DFT results

amorphous SiO2 with 4.1 OH per nm², C atom (in a molecule with no bond to the surface; bonded to 3 H and O) of intact adsorbed Hf(MeCp)2Me(OMe), coverage 0.69 per nm²; HSE06 ΔSCF on r2SCAN+rVV10 geometries (remark: its lab check passed, but had no case like this; one small patch, and a learned potential made the glass; the surface is metastable, as it has a lower form); C 1s BE (vs. E_vac of the adsorbate-free surface, one-point calibration to experiment) 291.84 eV
monoclinic HfO2 (-111) surface after fluorination (18.3 × 10¹⁴ F atoms/cm²), C atom (bonded to 3 H and C) of intact adsorbed EtOH, coverage 0.76 per nm²; r2SCAN ΔSCF on r2SCAN+rVV10 geometries (remark: its lab check passed, but had no case like this; the surface is metastable, as it has a lower form; a bond of the surface opens); C 1s BE (vs. E_vac of the adsorbate-free surface, one-point calibration to experiment) 291.07 eV